DFT results

With r2SCAN, we obtain for Sc4GeTe4 in C2/m a Λ50 at room temperature (phonon BTE, r2SCAN) of 58.4 nm, a proportion of heat-carrying phonon scattering due to four-phonon interactions in an r2SCAN BTE calculation at room temperature of 4.8 % and an increase in κL from natural abundance to isotopically pure at room temperature in r2SCAN of 2.28 %.
Calculations on Cr4SiSe8 in F-43m with r2SCAN yield a Λ50 at room temperature (phonon BTE, r2SCAN) of 139.7 nm and a proportion of heat-carrying phonon scattering due to four-phonon interactions in an r2SCAN BTE calculation at room temperature of 3.8 %.
Calculations on lithium vanadium chloride (LiVCl4) in C2/m with r2SCAN+rVV10 yield a Λ50 at room temperature (phonon BTE, r2SCAN) of 11.3 nm and a proportion of heat-carrying phonon scattering due to four-phonon interactions in an r2SCAN BTE calculation at room temperature of 8.5 %.
With r2SCAN+rVV10, we obtain for Sn2O3 (tin sesquioxide) in R-3 a Λ50 at room temperature (phonon BTE, r2SCAN) of 187.9 nm, a r2SCAN-BTE orientationally averaged lattice thermal conductivity at room temperature in the isotopically pure limit of 20.11 W/mK and a proportion of heat-carrying phonon scattering due to four-phonon interactions in an r2SCAN BTE calculation at room temperature of 3.5 %.
Calculations on palladium iridium fluoride (PdIr2F9) in P321 with r2SCAN yield a Λ50 at room temperature (phonon BTE, r2SCAN) of 28.4 nm and a proportion of heat-carrying phonon scattering due to four-phonon interactions in an r2SCAN BTE calculation at room temperature of 16.4 %.
Calculations on Sr3Zn2P4 in C2/m with r2SCAN yield a Λ50 at room temperature (phonon BTE, r2SCAN) of 31.5 nm and a proportion of heat-carrying phonon scattering due to four-phonon interactions in an r2SCAN BTE calculation at room temperature of 5.0 %.
Calculations on gadolinium aluminum oxide (Gd3AlO6) in Cmc21 with r2SCAN yield a Λ50 at room temperature (phonon BTE, r2SCAN) of 58.1 nm and a proportion of heat-carrying phonon scattering due to four-phonon interactions in an r2SCAN BTE calculation at room temperature of 6.0 %.
Calculations on zinc beryllium sulfide (ZnBe2S3) in Fdd2 with r2SCAN+rVV10 yield a Λ50 at room temperature (phonon BTE, r2SCAN) of 347.9 nm, a r2SCAN-BTE orientationally averaged lattice thermal conductivity at room temperature in the isotopically pure limit of 21.29 W/mK and a proportion of heat-carrying phonon scattering due to four-phonon interactions in an r2SCAN BTE calculation at room temperature of 5.0 %.